{"compound": "clean Cu(111) versus β-Si₃N₄(0001) with surface densities of 6.0 nm⁻² OH and 6.0 nm⁻² NH", "system": "initial uptake of HfCl4 after the inhibitor pyridine (100 Pa; a full layer wherever it stays), precursor supplied at 10 Pa", "method": "transition-state theory on rev-vdW-DF2//r2SCAN+rVV10 (no better than guessing on published processes)", "remark": "this method missed its lab check on sticking probabilities; first steps on ideal surfaces, not a film's selectivity; the limits are for a further step that takes 1 s or no time; the slab has a lower form; this approach missed its lab check on selectivity; uptake on Cu(111) is rough; uptake on hydroxylated Si3N4 may be too low", "lower-bound log₁₀ uptake-rate ratio, Cu(111)/hydroxylated Si₃N₄, at 150 °C": -8.8, "lower-bound log₁₀ uptake-rate ratio, Cu(111)/hydroxylated Si₃N₄, at 250 °C": -1.8, "lower-bound log₁₀ uptake-rate ratio, Cu(111)/hydroxylated Si₃N₄, at 350 °C": -3.3, "upper limit of log10 of the uptake rate on Cu(111) over that on hydroxylated Si₃N₄ at 150 °C": 9.2, "upper limit of log10 of the uptake rate on Cu(111) over that on hydroxylated Si₃N₄ at 250 °C": 8.4, "upper limit of log10 of the uptake rate on Cu(111) over that on hydroxylated Si₃N₄ at 350 °C": 7.7}